Simulation summary

[r2SCAN+rVV10] TlPO2F2 (space group Cmcm): volume = 16 Å³ per atom
[r2SCAN+U] AgAuV2O6 (space group C2/c, #15): density = 5.61 g/cm³, energy above competing phases = 56 meV/atom
[r2SCAN+rVV10] Cs2Hg2I4Br2·H2O (space group Pc, #7), (001) surface: surface energy = 0.2 J/m²
[r2SCANh] Zn15Ti16SnO48 (space group R3, #146): calculated band gap with spin-orbit coupling = 1.74 eV, density = 5.26 g/cm³, energy above competing phases = 35 meV/atom
[DFT (r2SCAN)] Cs8La10N2S17 (space group Cm, #8): net moment = 0.0 μB per atom
[DFT (r2SCAN)] BeInAlSiP4 (space group I-4, #82), (102) surface: surface energy = 1.0 J/m²
[hybrid DFT (HSE06)] Mg3(PO4)2 (space group Cmce): net moment = 0.0 μB per atom
[DFT (r2SCAN)] CaSi4O9 (space group C2/m, #12): volume = 13 Å³ per atom